Computed values

With rev-vdW-DF2, we obtain for CoB [Pnma] (-0.75% biaxial strain in the (001) plane) a calculated bandgap of 0.00 eV. Experiment gives unstrained CoB (Pnma) a band gap of 0 eV (a metal, no gap).
With DFT-LDA, we obtain for SiGe3O8 [Immm] (under biaxial strain of -2% in the (001) plane) an electron band mass of 0.34 m_e.
Calculations on Ba3Sn2TiO9 [P4/mmm] with MACE-MPA-0 (machine-learned potential) yield a polycrystalline shear modulus in the Voigt-Reuss-Hill approximation of 87.42 GPa, a VRH Young's modulus of 217.3 GPa, a c11 of 251.4 GPa, a c12 of 82.65 GPa, a c13 of 84.82 GPa and a c33 of 260.8 GPa.
With DFT (PBEsol), we obtain for In4S [P-421c] a N(E) within ~0.2 eV of EF of 0.407 states/eV per atom.
Calculations on Ir8GeSi7 [R3] with HSE06 hybrid DFT (remark: doubtful: the step to a band edge, which was taken from another method's bands, may not hold here) yield a calculated bandgap of 0.00 eV.
With WC, we obtain for AlBN2 [P3m1] (remark: doubtful: it includes the strain energy of another functional's geometry) a formation energy per atom of -1.05 eV atom⁻¹.
Calculations on Eu2Ir3Ga9 [Cmcm] with PBE+U yield a volume per atom of 17.8 Å^3/atom.
With DFT (PBEsol), we obtain for Au2Nb3S6Te [Amm2] (constrained to the Ag2Nb3S6Te lattice) a N(E) within ~0.4 eV of EF of 0.387 states/eV per atom.
With DFT-LDA, we obtain for LaYO3 (lanthanum yttrium oxide) [P3m1] (+1.5% uniaxial deformation along [0001]) (remark: without LO-TO splitting) a top zone-centre optical mode of 508 cm^-1.
With SCAN, we obtain for Rb2CdHfSe4 [P-6m2] (under biaxial strain of -0.75% in the (0001) plane) (remark: doubtful) a N(E) within ~0.2 eV of EF of 0.489 states/eV per atom.
Calculations on Ru2Co4InAl [R-3m] with DFT (PBE) yield a largest single-site spin moment (m_max) of 1.542 μB.
Calculations on MoTiTe4 [P4/mmm] with DFT (PBEsol) yield a N(E) within ~0.2 eV of EF of 1.143 states/eV per atom, a spin polarization near the Fermi level of 2.23 % and a largest single-site spin moment (m_max) of 1.235 μB.
Calculations on AlB3N4 [Imm2] (at a pressure of 1 GPa) with MACE-MPA-0+D3(BJ) (machine-learned potential) yield a volume per atom of 9.2 Å^3/atom.
Calculations on γ-MoC [P-6m2] (at 6 GPa) with PET-OMat-S (machine-learned potential) yield a volume per atom of 10.2 Å^3/atom.
With r2SCAN meta-GGA, we obtain for MoRh9 [P-6m2] a N(E) within ~0.2 eV of EF of 1.411 states/eV per atom.
Calculations on TaNb2N3 [Cm] with PBE0+D3(BJ) yield a calculated bandgap of 1.31 eV.